First-principles data

Compound & Space group & System & Method & Remark & E$_{vac}$ − E$_{VBM}$ [eV] \\
\hline
monoclinic CaNb$_{2}$O$_{6}$ & C2/m & (10$\bar{1}$) surface plane, O-terminated, with O and NbO beneath, from the bulk band edges & DFT (r2SCAN) & - & 7.57 \\
orthorhombic RuSbAs & Pmn2$_{1}$ & (010) surface plane, As-terminated, with Ru beneath, from the bulk band edges & hybrid DFT (HSE06) & - & 5.59 \\
orthorhombic BeSnAsP & I2$_{1}$2$_{1}$2$_{1}$ & (110) surface plane, P-terminated, with BeSn beneath, from the bulk band edges & hybrid DFT (HSE06) & - & 5.35 \\
monoclinic Sr$_{3}$Ta$_{2}$O$_{8}$ & C2/c & (110) surface plane, SrO$_{2}$-terminated, with O beneath, from the bulk band edges & hybrid DFT (HSE06) & - & 5.68 \\
tetragonal MgBeS$_{2}$ & I$\bar{4}$2d & (101) surface plane, terminated by half a plane of S, with Mg beneath, from the bulk band edges & DFT (r2SCAN) & - & 6.59 \\
cubic PbSe$_{2}$ & Pa$\bar{3}$ & (110) surface plane, terminated by PbSe$_{2}$ (out of Pb$_{2}$Se$_{2}$), with Se beneath, from the bulk band edges & r²SCAN+rVV10 & - & 4.20 \\
orthorhombic YCuHfS$_{4}$ & Imma & (011) surface plane, terminated by half a plane of Y, with Cu beneath, from the bulk band edges & hybrid DFT (HSE06) & - & 4.08 \\
HgZnTe2 & P-4m2 & (100) surface, ending in half a plane of ZnTe over HgTe, from the bulk band edges & hybrid DFT (HSE06) & - & 5.53 \\
Li2FeBr4 & Cmmm & (010) surface, ending in half a plane of FeBr2 over Br, from the bulk band edges & r²SCAN+U & - & 6.67 \\
orthorhombic BaCu$_{2}$SnSe$_{4}$ & Ama2 & (010) surface plane, Se-terminated, with 2 Ba beneath, from the bulk band edges & hybrid DFT (HSE06) & - & 4.09 \\
monoclinic Sr$_{2}$ScNbO$_{6}$ & P2$_{1}$/c & (001) surface plane, terminated by 2 O, with ScNb beneath, from the bulk band edges & DFT (r2SCAN) & - & 6.20 \\
rhombohedral Ba$_{4}$TiRu$_{3}$O$_{12}$ & R$\bar{3}$m & (01$\bar{1}$2) surface plane, BaO-terminated, with BaO$_{2}$ beneath, from the bulk band edges & hybrid DFT (HSE06) & - & 3.58 \\
triclinic AgVP$_{2}$Se$_{6}$ & P1 & (001) surface plane, terminated by 3 Se, with P beneath, from the bulk band edges & hybrid DFT (HSE06) & - & 5.93 \\
ZnGa2O4 & Imma & (110) surface, ending in half a plane of Ga over ZnGaO4, from the bulk band edges & hybrid DFT (HSE06) & - & 7.27 \\
RbSm(CO3)2 & C2/c & (001) surface, ending in O over O and O, from the bulk band edges & DFT (r2SCAN) & 4f levels left out & 6.68 \\
LiZn(SO4)F & Pnma & (101) surface, ending in O (out of SOF) over 2 O, ZnO, S2O (out of S2O2) and ZnO, from the bulk band edges & hybrid DFT (HSE06) & - & 9.73 \\